| compound | system | theory | remark | result |
|---|---|---|---|---|
| α-cristobalite SiO2(101) with 4.9 Si-CH3 per nm² | O atom (in O4Ru; bonded to Ru, and to C of the surface) of reacted RuO4 (turned into CH3O4Ru (with CH3 from the slab, on Si)), coverage 0.61 per nm² | HSE06 ΔSCF on r2SCAN+rVV10 geometries | not checked against measurements; other products may be lower; less sure, as electrons probably drifted into a level that the hole pulls down | O 1s binding energy minus that of O bonded to Ru in gaseous RuO<sub>4</sub> -1.72 eV |
| SiO<sub>2</sub> on (001)-oriented Si | O atom (bonded to 2 Si at 1.62 to 1.65 Å with an angle of 129°; 1.5 Å from the defect's centre; 1.9 Å into the amorphous SiO2 from the interface) at a regular Si-Si bond with added 2 H (charge 0; 1.2 Å into the amorphous SiO2 from the interface) in a stack | r2SCAN ΔSCF on HSE06 geometries | atoms' shifts narrowly missed their lab check; one small model of the interface | core-level shift (CLS) of O 1s from its mean binding energy inside the pristine (defect-free) amorphous SiO<sub>2</sub> -0.45 eV |
| amorphous HfO2 on amorphous InGa3Zn2O8 | O atom (bonded to 2 Ga at 1.81 to 1.88 Å and 1 Zn at 1.93 Å; 3.2 Å from the defect's centre; 5.6 Å into the amorphous InGa3Zn2O8 from the other interface) at an O vacancy with added N (charge -1; 6.2 Å into the amorphous InGa3Zn2O8 from the interface) in a stack | PBEsol ΔSCF on HSE06 geometries | atoms' shifts narrowly missed their lab check; one small model of the interface; includes a wider rearrangement of the stack | core-level shift (CLS) of O 1s from its mean binding energy inside the pristine (defect-free) amorphous InGa<sub>3</sub>Zn<sub>2</sub>O<sub>8</sub> -0.32 eV; ΔE<sub>init</sub>(O 1s) relative to the mean binding energy inside defect-free a-InGa<sub>3</sub>Zn<sub>2</sub>O<sub>8</sub> -0.49 eV; ΔBE(O 1s), final-state component, w.r.t. avg. BE inside defect-free a-InGa<sub>3</sub>Zn<sub>2</sub>O<sub>8</sub> 0.17 eV |
| a-Al<sub>2</sub>O<sub>3</sub> on a-InGa<sub>3</sub>Zn<sub>2</sub>O<sub>8</sub> | O atom (bonded to 3 Al at 1.80 to 1.89 Å; 4.8 Å into the amorphous Al2O3 from the interface) in a stack | r2SCAN ΔSCF on HSE06 geometries | atoms' shifts narrowly missed their lab check; one small model of the interface | ΔE<sub>B</sub>(O 1s) referenced to the average line position inside the a-Al<sub>2</sub>O<sub>3</sub> layer -0.57 eV |
| quartz-type germanium dioxide | Hf<sub>Ge</sub>-P<sub>Ge</sub>, charge +1, atom: O with 1 P at 1.52 Å and 1 Hf at 2.01 Å, 1.5 Å from the defect | PBEsol ΔSCF on r2SCAN geometries | such values missed their lab check | O 1s core-level shift relative to the perfect crystal 1.47 eV |
| monoclinic HfO2(010) between W(110) electrodes | added O atom (bonded to 5 W at 1.93 to 2.31 Å; 2.5 Å into the electrode from the electrode's outer plane) at interstitial O (2.5 Å into the electrode from the electrode's outer plane) in a stack | LAK ΔSCF on r2SCAN geometries | atoms' shifts narrowly missed their lab check; one small model of the interface; the shift's zero is unsure by a few tenths of an eV; includes this model's interface dipole | O 1s CLS vs. the average BE 3–5.5 Å from the metal in defect-free m-HfO<sub>2</sub>(010) 1.15 eV |
| non-crystalline Ga-Zn oxide of metal composition Ga:Zn = 1:1 | O atom (of a hydroxyl; neighbours Ga at 1.93 Å (which has 5 O), Zn at 2.04 Å (5 O); H at 0.984 Å; 0.98 Å from the defect) at interstitial H (charge -1; as a hydroxyl; nearest metals Zn at 2.6 Å, Ga at 2.6 Å, Zn at 2.7 Å, Zn at 2.8 Å and Ga at 2.9 Å) | LAK ΔSCF on r2SCAN geometries | a learned potential made the glass; metals trap two of the electrons; without the cell's charged background, about 0.2 eV higher per unit of positive charge | ΔE<sub>B</sub>(O 1s) with respect to the pristine-film O average 0.25 eV |
| Ga<sub>2</sub>O<sub>3</sub> in the amorphous state | O atom (neighbours Ga at 1.90 Å (which has 4 O), Ga at 1.94 Å (4 O), Ga at 1.98 Å (5 O); 1.47 Å from the defect) at an O vacancy (charge +2; the missing O was bonded to 4 Ga; nearest metals Ga at 2.1 Å, Ga at 2.1 Å, Ga at 2.3 Å, Ga at 2.4 Å and Ga at 3.1 Å) | LAK ΔSCF on r2SCAN geometries | not checked against measurements; a learned potential made the glass; without the cell's charged background, about 0.2 eV higher per unit of positive charge | ΔE<sub>B</sub>(O 1s) with respect to the pristine-film O average 0.64 eV |